{"formula": "Ti8InPbSn2", "sg": "Imm2, orthorhombic", "xc": "r2SCAN", "ρ_calc [g/cm^3]": 7.074, "mean nearest-neighbour distance [Å]": 2.758, "lattice parameter a [Å]": 4.750, "unit-cell parameter b [Å]": 11.33, "c-axis lattice parameter [Å]": 8.223, "mean bond length at the Pb site for 11-fold coordination [Å]": 2.962}
{"formula": "NaAlSnPbO6", "sg": "R3", "xc": "PBEsol", "ρ_calc [g/cm^3]": 6.616, "mean nearest-neighbour distance [Å]": 1.993, "lattice parameter a [Å]": 5.309, "c-axis lattice parameter [Å]": 14.55, "mean bond length at the Pb site for 6-fold coordination [Å]": 2.216, "mean bond length at the Sn site for 6-fold coordination [Å]": 2.088}
{"formula": "ordered MgHfPt2Sb0.5As1.5", "sg": "C2, monoclinic", "xc": "r2SCAN", "ρ_calc [g/cm^3]": 10.81, "mean nearest-neighbour distance [Å]": 2.650, "lattice parameter a [Å]": 8.693, "unit-cell parameter b [Å]": 12.38, "c-axis lattice parameter [Å]": 6.126, "lattice angle β of the conventional cell [°]": 134.4}
{"formula": "SnSiGeSe6", "sg": "C2, monoclinic", "xc": "HSE06", "ρ_calc [g/cm^3]": 4.407, "mean nearest-neighbour distance [Å]": 2.333, "lattice parameter a [Å]": 13.53, "unit-cell parameter b [Å]": 13.71, "c-axis lattice parameter [Å]": 6.259, "lattice angle β of the conventional cell [°]": 115.8}